Computed values

| compound | space group | case | theory | remark | result |
|---|---|---|---|---|---|
| La2Al | P4/mmm | - | r²SCAN | - | theoretical density 5.459 g cm⁻³; ⟨dNN⟩ 3.351 Å; unit-cell parameter a 3.746 Å; c 13.21 Å; average distance from the Al site to its 12 nearest neighbors 3.443 Å |
| Ti4AlBi | C2/m | - | r²SCAN | - | volume per atom 17.9 Å³ per atom |
| Nb3TaSe8 | R3m | - | vdW-DF3-opt2 | - | density of states N(E) averaged over approximately EF ± 0.4 eV 0.706 states/eV per atom |
| VMgI4 | R-3m | - | PBEsol | doubtful: it includes the strain energy of another functional's geometry | heat of formation -0.98 eV per atom |
| Al2CuMn | P4/mmm | - | LDA | - | lowest zone-center optical phonon frequency (negative if imaginary) 184.4 1/cm |
| NbLuS4 | C2/c | - | r²SCAN | - | directional harmonic mean hole mass ⟨1/mh*⟩⁻¹ 0.435 m_e |
| Ga2Cu2STe3 | C2 | -1% biaxial strain parallel to (001) | HSE06 | - | theoretical Eg (direct) 1.497 eV; energy relative to the unstrained structure 1.514 meV per atom; avg. in-plane stress (+ = tension) -0.982 GPa |
| 1T-Sc2CCl2 | P-3m1 | - | LDA | without LO-TO splitting | maximum zone-center phonon frequency (no LO-TO splitting) 610 1/cm |
| AlIn5Sb4As2 | P3m1 | - | PET-MAD-S 1.6 (machine-learned potential) | - | heat of formation -0.25 eV per atom |
| BiCu2LiS4 | I-42m | +1.5% biaxial strain parallel to (001), zero out-of-plane strain | PET-MAD-S 1.6 (machine-learned potential) | without LO-TO splitting | maximum zone-center phonon frequency (no LO-TO splitting) 353 1/cm |
| ZnCuBa2 | R3m | - | rVV10 | - | volume per atom 36.9 Å³ per atom |
| In2AlSbAs2 | P3m1 | - | HSE06 | doubtful: it includes the strain energy of another functional's geometry | heat of formation -0.34 eV per atom |